First-principles data

SevenNet-0 (machine-learned potential) gives AlGa5P6 [Cm] a volume of 20.9 Å3/atom. LDA gives SnPb3 [Cm] a volume of 36.1 Å3/atom.